Within r2SCAN meta-GGA, Rb3Bi2F9 (P-3m1) is found to have a volume of 22.0 Å³ per atom. Within r2SCAN+rVV10, Bi2S3Se2Sn2 (P-3m1) is found to have a volume of 26.4 Å³ per atom.